Task: estimate the LC-ωPBE-D3(BJ)/SMD//B3LYP-D4 result for the aqueous-phase reaction of HF, aided by H3O⁺, with the silicon nitride model compound Si(NHSiH3)2(OH)-NHSiH3 to break the Si–N bond (3 extra explicit H2O, [preassociated etchant] = 1 M, associative mechanism) (remark: this method missed its lab check; ωB97M-V's Si-N barriers are far below those from measured etch rates).
Answer: Gibbs energy of activation at 25 °C taken as the largest increase from the reactants or any preceding minimum 32.8 kJ mol⁻¹ and log10(k_Eyring/s⁻¹) per bond at 25 °C with 1 mol/L pre-associated etchant 7.1

Task: estimate the r2SCAN-D4/SMD//B3LYP-D4 result for In–O bond cleavage in InF2(H2O)-OIn(OH)2(H2O) (a cluster model of In2O3) by HCl in aqueous solution (3 additional explicit water molecules, 1 M preassociated etchant, incoming ligand binds to the metal first) (remark: this method missed its lab check; the metal has fewer neighbors than in many solids, so may react far more easily than its film; the metal may hold too few waters; ωB97M-V's barriers on metals are below measured ones; forms with a further bridge, which can be much lower, were left out).
Answer: Gibbs energy of activation at 25 °C taken as the largest increase from the reactants or any preceding minimum 47.1 kJ mol⁻¹ and log10(k_Eyring/s⁻¹) per bond at 25 °C with 1 mol/L pre-associated etchant 4.5

Task: estimate the r2SCAN-D4/SMD//B3LYP-D4 result for the cleavage of the Ga–P bond by aqueous OH⁻ in the Ga(OH)2(H2O)-PH2 cluster model of GaP (4 further explicit waters, etchant at 1 mol/L, an alternative to the lowest path found, hydrolysis) (remark: this method missed its lab check; the metal has fewer neighbors than in many solids, so may react far more easily than its film; the metal may hold too few waters; ωB97M-V's barriers on metals are below measured ones).
Answer: Gibbs energy of activation at 25 °C taken as the largest increase from the reactants or any preceding minimum 90.9 kJ mol⁻¹

Q: What does ωB97M-V/SMD//B3LYP-D4 give for the aqueous cleavage of the Ge-Si bond of GeH(GeH3)(SiH3)-SiH3 (a cluster model of SiGe) by F⁻ (3 further explicit waters, etchant at 1 mol/L, an alternative to the lowest path found, direct path with no adduct) (remark: this method missed its lab check; rough, as a constrained structure stands in for a saddle; ωB97M-V's barriers for Ge and SiGe are far above those from measured etch rates)?
A: The Gibbs energy of activation at 25 °C taken as the largest increase from the reactants or any preceding minimum is 181.3 kJ mol⁻¹.

Q: What does DLPNO-CCSD(T)/CBS//B3LYP-D4 plus ωB97M-V/SMD solvation give for the aqueous cleavage of the Ge-Si bond of Ge(SiH3)(OH)2-SiH3 (a cluster model of SiGe) by HF (3 further explicit waters, etchant at 1 mol/L, an alternative to the lowest path found, direct path with no adduct) (remark: this method missed its lab check; ωB97M-V's barriers for Ge and SiGe are far above those from measured etch rates)?
A: The Gibbs energy of activation at 25 °C taken as the largest increase from the reactants or any preceding minimum is 163.2 kJ mol⁻¹.

Q: What does ωB97M-V/SMD//B3LYP-D4 give for the aqueous cleavage of the B-O bond of B(OH)2-OSi(OH)3 (a cluster model of borosilicate glass) by HF2⁻ with NH4⁺ (3 further explicit waters, etchant at 1 mol/L, its parts already together, associative path) (remark: this method missed its lab check)?
A: The Gibbs energy of activation at 25 °C taken as the largest increase from the reactants or any preceding minimum is 39.7 kJ mol⁻¹ and the log10(k_Eyring/s⁻¹) per bond at 25 °C with 1 mol/L pre-associated etchant is 5.8.

Task: estimate the ωB97M-V/SMD//B3LYP-D4 result for the aqueous cleavage of the Sn-O bond of Sn(CH3)(OH)2-OSn(OH)2CH3 (a cluster model of a tin-oxo resist) by oxalic acid (extra explicit waters: 3, etchant: 1 M, path: new group binds to the metal first) (remark: this method missed its lab check; the metal has fewer neighbors than in many solids, so may react far more easily than its film; the metal may hold too few waters; ωB97M-V's barriers on metals are below measured ones; forms with a further bridge, which can be much lower, were left out).
Answer: Gibbs energy of activation at 25 °C taken as the largest increase from the reactants or any preceding minimum 32.2 kJ mol⁻¹ and log10 of the Eyring rate constant per bond (s⁻¹) at 25 °C and 1 M etchant 7.2

Task: estimate the r2SCAN-D4/SMD//B3LYP-D4 result for the Si–O bond-breaking reaction with two HF in aqueous etching of SiO2, modeled by the Si(OSiH3)F2-OSiH3 cluster (extra explicit H2O: 3, etchant: 1 mol/L, preassociated, mechanism: associative, path: alternative to lowest found) (remark: this method missed its lab check).
Answer: Gibbs energy of activation at 25 °C taken as the largest increase from the reactants or any preceding minimum 44.8 kJ mol⁻¹